Relaxed structures from a DFT study of these cases:
- Pd in place of one Si atom in the top plane of the Co/Si-terminated CoSi(100) surface
- Pd in place of one Si atom 0.6 Å below the Co/Si-terminated CoSi(100) surface
- Pd in place of one Si atom 3.0 Å below the Co/Si-terminated CoSi(100) surface
- Pd in place of one Si atom 4.4 Å below the Co/Si-terminated CoSi(100) surface

They can include metastable forms, forms that only their symmetry keeps from distorting, and reference structures, such as a clean host or a free molecule. Many lattices were held, and may come from another functional. Learned potentials proposed many of the starting structures, and made any amorphous part.

A slab (40 Co, 1 Pd and 39 Si atoms), relaxed in rev-vdW-DF2 with the first 24 atoms held:
80
Lattice="8.833 0 0 0 8.833 0 0 0 23.3" pbc="T T F"
Co 3.776 1.568 5.5
Co 8.193 1.568 5.5
Co 3.776 5.985 5.5
Co 8.193 5.985 5.5
Si 2.903 3.722 5.555
Si 7.319 3.722 5.555
Si 2.903 8.139 5.555
Si 7.319 8.139 5.555
Si 1.514 1.514 6.374
Si 5.93 1.514 6.374
Co 0.64 3.776 6.428
Co 5.056 3.776 6.428
Si 1.514 5.93 6.374
Si 5.93 5.93 6.374
Co 0.64 8.193 6.428
Co 5.056 8.193 6.428
Co 2.848 2.848 7.708
Co 7.265 2.848 7.708
Co 2.848 7.265 7.708
Co 7.265 7.265 7.708
Si 3.722 0.695 7.763
Si 8.139 0.695 7.763
Si 3.722 5.111 7.763
Si 8.139 5.111 7.763
Co 1.576 0.631 8.636
Co 5.993 0.632 8.632
Si 0.689 2.892 8.568
Si 5.104 2.893 8.565
Co 1.575 5.045 8.632
Co 5.994 5.047 8.632
Si 0.687 7.309 8.565
Si 5.104 7.308 8.564
Co 3.778 1.554 9.922
Co 8.196 1.557 9.921
Co 3.776 5.969 9.92
Co 8.197 5.971 9.921
Si 2.899 3.707 9.977
Si 7.324 3.709 9.972
Si 2.903 8.123 9.969
Si 7.32 8.126 9.972
Si 1.511 1.505 10.796
Si 5.929 1.502 10.785
Co 5.058 3.765 10.826
Si 1.513 5.91 10.785
Si 5.928 5.921 10.782
Co 0.639 8.177 10.838
Co 5.057 8.173 10.826
Co 0.64 3.752 10.853
Co 2.839 2.837 12.129
Co 7.253 2.84 12.119
Co 7.25 7.248 12.12
Co 2.831 7.254 12.117
Si 3.714 0.663 12.186
Si 8.141 0.684 12.191
Si 3.719 5.089 12.2
Si 8.137 5.078 12.192
Co 1.549 0.632 13.008
Co 6.003 0.627 12.997
Si 5.123 2.917 12.985
Co 1.574 5.059 13.008
Co 5.98 5.073 13.011
Si 0.68 7.292 12.982
Si 5.087 7.313 12.997
Si 0.732 2.855 13.076
Co 8.11 1.541 14.313
Co 3.858 1.582 14.255
Co 3.691 5.996 14.321
Co 8.118 5.964 14.305
Si 7.303 3.725 14.512
Si 7.267 8.122 14.539
Si 2.886 3.707 14.567
Si 2.862 8.207 14.559
Co 0.643 3.839 15.12
Co 5.105 3.8 15.123
Si 1.456 6.013 15.149
Co 0.613 8.154 15.068
Co 5.074 8.207 15.104
Si 5.938 1.584 15.161
Si 5.858 6.01 15.165
Pd 1.657 1.581 15.472

A slab (40 Co, 1 Pd and 39 Si atoms), relaxed in rev-vdW-DF2 with the first 24 atoms held:
80
Lattice="8.833 0 0 0 8.833 0 0 0 23.3" pbc="T T F"
Co 3.776 1.568 5.5
Co 8.193 1.568 5.5
Co 3.776 5.985 5.5
Co 8.193 5.985 5.5
Si 2.903 3.722 5.555
Si 7.319 3.722 5.555
Si 2.903 8.139 5.555
Si 7.319 8.139 5.555
Si 1.514 1.514 6.374
Si 5.93 1.514 6.374
Co 0.64 3.776 6.428
Co 5.056 3.776 6.428
Si 1.514 5.93 6.374
Si 5.93 5.93 6.374
Co 0.64 8.193 6.428
Co 5.056 8.193 6.428
Co 2.848 2.848 7.708
Co 7.265 2.848 7.708
Co 2.848 7.265 7.708
Co 7.265 7.265 7.708
Si 3.722 0.695 7.763
Si 8.139 0.695 7.763
Si 3.722 5.111 7.763
Si 8.139 5.111 7.763
Co 1.577 0.634 8.632
Co 5.992 0.634 8.634
Si 0.688 2.894 8.566
Si 5.105 2.895 8.568
Co 1.577 5.048 8.633
Co 5.991 5.044 8.636
Si 0.688 7.309 8.562
Si 5.105 7.307 8.564
Co 3.787 1.557 9.921
Co 8.193 1.558 9.921
Co 3.783 5.966 9.924
Co 8.191 5.969 9.915
Si 2.908 3.712 9.976
Si 7.316 3.707 9.984
Si 2.907 8.125 9.966
Si 7.32 8.126 9.965
Si 1.515 1.503 10.787
Si 5.928 1.504 10.797
Co 0.64 3.747 10.835
Si 1.508 5.922 10.782
Si 5.929 5.913 10.793
Co 0.643 8.181 10.822
Co 5.06 8.176 10.824
Co 5.056 3.76 10.857
Co 2.849 2.827 12.105
Co 7.24 2.832 12.142
Co 2.846 7.262 12.103
Co 7.262 7.26 12.108
Si 3.738 0.668 12.193
Si 8.147 0.676 12.179
Si 3.707 5.076 12.226
Si 8.139 5.096 12.178
Co 1.589 0.636 13.005
Co 6.006 0.635 13.02
Si 0.729 2.91 13.028
Co 6.003 5.045 13.022
Co 1.524 5.099 12.967
Si 0.7 7.316 12.987
Si 5.132 7.31 12.983
Si 5.067 2.896 13.075
Co 3.785 1.396 14.345
Co 8.173 1.522 14.291
Co 3.79 6.048 14.293
Co 8.171 6 14.297
Si 7.326 3.705 14.487
Si 2.911 8.114 14.547
Si 7.346 8.14 14.537
Pd 2.917 3.704 14.663
Co 0.548 3.784 15.131
Si 1.526 5.952 15.128
Co 0.719 8.194 15.11
Co 5.145 8.18 15.112
Si 5.949 1.539 15.194
Si 1.515 1.605 15.158
Co 5.268 3.778 15.212
Si 5.954 6.022 15.169

A slab (40 Co, 1 Pd and 39 Si atoms), relaxed in rev-vdW-DF2 with the first 24 atoms held:
80
Lattice="8.833 0 0 0 8.833 0 0 0 23.3" pbc="T T F"
Co 3.776 1.568 5.5
Co 8.193 1.568 5.5
Co 3.776 5.985 5.5
Co 8.193 5.985 5.5
Si 2.903 3.722 5.555
Si 7.319 3.722 5.555
Si 2.903 8.139 5.555
Si 7.319 8.139 5.555
Si 1.514 1.514 6.374
Si 5.93 1.514 6.374
Co 0.64 3.776 6.428
Co 5.056 3.776 6.428
Si 1.514 5.93 6.374
Si 5.93 5.93 6.374
Co 0.64 8.193 6.428
Co 5.056 8.193 6.428
Co 2.848 2.848 7.708
Co 7.265 2.848 7.708
Co 2.848 7.265 7.708
Co 7.265 7.265 7.708
Si 3.722 0.695 7.763
Si 8.139 0.695 7.763
Si 3.722 5.111 7.763
Si 8.139 5.111 7.763
Co 6.005 0.647 8.624
Si 0.691 2.892 8.582
Si 5.119 2.903 8.563
Co 1.573 5.048 8.627
Co 5.993 5.04 8.628
Si 0.695 7.32 8.577
Si 5.108 7.302 8.557
Co 1.584 0.631 8.655
Co 3.778 1.605 9.825
Co 8.211 1.566 9.936
Co 3.753 5.965 9.91
Co 8.184 5.972 9.912
Si 2.874 3.714 10.007
Si 7.295 3.696 9.986
Si 7.329 8.13 9.968
Si 2.933 8.168 10.05
Co 5.144 8.096 10.725
Si 5.853 1.468 10.832
Si 1.479 5.92 10.772
Si 5.917 5.915 10.778
Co 0.632 8.198 10.847
Si 1.576 1.512 10.865
Co 0.607 3.784 10.855
Co 5.03 3.765 10.853
Co 7.187 2.86 12.14
Co 2.744 7.163 12.127
Co 7.226 7.262 12.138
Pd 3.706 0.694 12.245
Si 8.127 0.72 12.19
Co 2.737 3.018 12.233
Si 3.696 5.108 12.216
Si 8.087 5.114 12.198
Si 4.991 2.843 13.025
Co 5.937 5.08 13.021
Si 0.636 7.364 13.029
Si 5.039 7.415 12.954
Co 6.103 0.673 13.088
Co 1.373 0.751 13.109
Si 0.599 2.958 13.05
Co 1.497 5.112 13.067
Co 8.085 6.027 14.316
Co 3.665 6.058 14.31
Co 8.06 1.646 14.382
Si 2.846 8.26 14.434
Co 3.591 1.693 14.581
Si 2.8 3.841 14.628
Si 7.224 3.798 14.564
Si 7.267 8.175 14.569
Co 5.018 3.868 15.117
Si 5.826 6.078 15.133
Co 5.031 8.274 15.094
Si 5.812 1.67 15.194
Co 0.574 3.873 15.168
Si 1.42 6.074 15.197
Co 0.617 8.254 15.166
Si 1.357 1.676 15.255

A slab (40 Co, 1 Pd and 39 Si atoms), relaxed in rev-vdW-DF2 with the first 24 atoms held:
80
Lattice="8.833 0 0 0 8.833 0 0 0 23.3" pbc="T T F"
Co 3.776 1.568 5.5
Co 8.193 1.568 5.5
Co 3.776 5.985 5.5
Co 8.193 5.985 5.5
Si 2.903 3.722 5.555
Si 7.319 3.722 5.555
Si 2.903 8.139 5.555
Si 7.319 8.139 5.555
Si 1.514 1.514 6.374
Si 5.93 1.514 6.374
Co 0.64 3.776 6.428
Co 5.056 3.776 6.428
Si 1.514 5.93 6.374
Si 5.93 5.93 6.374
Co 0.64 8.193 6.428
Co 5.056 8.193 6.428
Co 2.848 2.848 7.708
Co 7.265 2.848 7.708
Co 2.848 7.265 7.708
Co 7.265 7.265 7.708
Si 3.722 0.695 7.763
Si 8.139 0.695 7.763
Si 3.722 5.111 7.763
Si 8.139 5.111 7.763
Co 5.971 0.589 8.49
Co 1.573 0.614 8.612
Si 0.709 2.937 8.565
Si 5.128 2.851 8.648
Co 6.01 5.033 8.649
Co 1.574 5.079 8.64
Si 0.674 7.325 8.576
Si 5.111 7.297 8.566
Co 3.623 1.557 9.882
Co 8.331 1.599 9.878
Co 3.756 5.991 9.904
Co 8.187 6.024 9.931
Si 2.905 3.74 9.983
Si 7.3 3.67 10.05
Si 2.887 8.139 9.992
Si 7.271 8.234 10.013
Si 1.534 1.536 10.818
Pd 5.959 1.552 10.811
Si 1.509 5.966 10.805
Si 5.962 5.96 10.799
Co 5.019 8.051 10.827
Co 0.663 3.819 10.851
Co 5.019 3.919 10.881
Co 0.627 8.223 10.866
Si 3.835 0.736 12.146
Si 8.113 0.776 12.201
Co 2.874 2.886 12.153
Si 3.742 5.151 12.244
Si 8.186 5.169 12.233
Co 2.85 7.286 12.151
Co 7.282 7.305 12.164
Co 7.401 3.005 12.296
Co 1.646 0.7 13.028
Si 5.198 2.914 12.977
Si 0.749 2.957 13.045
Si 0.71 7.391 13.036
Si 5.129 7.358 13.04
Co 1.609 5.134 13.057
Co 6.024 5.134 13.071
Co 6.053 0.636 13.196
Co 3.791 1.612 14.307
Co 8.207 1.61 14.381
Co 3.765 6.028 14.358
Co 8.187 6.051 14.367
Si 2.953 3.772 14.533
Si 2.942 8.206 14.543
Si 7.376 3.795 14.578
Si 7.364 8.205 14.63
Co 5.141 3.832 15.132
Si 1.541 1.648 15.184
Si 5.93 1.653 15.248
Co 0.75 3.857 15.164
Si 1.519 6.077 15.2
Si 5.926 6.054 15.213
Co 5.117 8.244 15.185
Co 0.738 8.274 15.151
